Computed values

PBEsol+SOC run on Ti₂Gd₂O₇ [No. 227], Sc_Ti center, 1 out of 8 (remark: doubtful) finished: total spin moment ms of the cell = 54.64 μ_B, largest atomic spin magnetic moment = 6.728 μ_B, largest single-atom μ_orb (magnitude) = 0.016 μ_B
PBEsol+U run on chalcopyrite SnZnAs₂, Mn_Sn center, 1 out of 10 (remark: doubtful: the moment doesn't fit the electron count, so bands are partly filled on this k-mesh) finished: total spin moment ms of the cell = 3.75 μ_B, largest atomic spin magnetic moment = 4.110 μ_B
DFT-r2SCAN run on antifluorite Li₂S [No. 225], Zn_Li center, 1 out of 32 (remark: doubtful: the moment doesn't fit the electron count, so bands are partly filled on this k-mesh) finished: total spin moment ms of the cell = 0.776 μ_B, largest atomic spin magnetic moment = 0.083 μ_B
DFT-PBEsol run on MgSeO₄ [No. 82], N_O center, 1 out of 16 finished: total spin moment ms of the cell = 1.001 μ_B, largest atomic spin magnetic moment = 0.554 μ_B